First-principles data

Formula; Symmetry; Method; Result
Lu2ScCuO6; P-1; PBEsol; volume per atom 11.6 Å^3/atom
CsCu₄Se₃; P4/mmm, tetragonal; PBEsol; near-Fermi-level density of states (DOS, window half-width ≈ 0.4 eV) 0.480 states/eV per atom